DFT results

## free-standing (001) slab of polar orthorhombic (Pca21) ZrO$_{2}$ with 6 cation layers, polar c axis, 1 HCl adsorbed on each surface per 27 Å² cell, surfaces labeled by the as-cut polarization
one-shot HSE06 on r²SCAN+rVV10 orbitals and geometries results
remark: not checked against measurements; the film left that phase as it relaxed, and what it became depends on the search; rough, as the bare film leaves this phase
energy change from the bare film (per HCl taken up, negative if favorable): -1.770 eV

## free-standing (100) slab of polar orthorhombic (Pca21) Hf$_{0.5}$Zr$_{0.5}$O$_{2}$ with 6 cation layers, polar axis along c, alternating Hf and Zr planes, 2 NH$_{3}$ adsorbed per 26 Å² surface cell on each side
r²SCAN+rVV10 results
remark: not checked against measurements; the bare film is only metastable
energy change from the bare film (per NH3 taken up, negative if favorable): -1.035 eV

## free-standing (100) slab of polar orthorhombic (Pca21) HfO$_{2}$ with 6 cation layers, polar axis along c, 2 HF adsorbed on each surface per 25 Å² cell
HSE06 on r²SCAN+rVV10 geometries results
remark: not checked against measurements; the bare film is only metastable
energy change from the bare film (per HF taken up, negative if favorable): -1.846 eV